formula; system; functional; remark; O contribution to the conduction band minimum [%]; spin splitting at the bottom of the conduction band (E_minority − E_majority) [eV]
AlAs (F-43m) with O replacing 3.12% of the As atoms (6.8×10²⁰ cm⁻³); ordered neutral dopants, r2SCAN lattice parameters of the pristine host, site symmetry 3m, spin-orbit coupling neglected; r2SCAN; not checked against measurements; 0.5; 0.027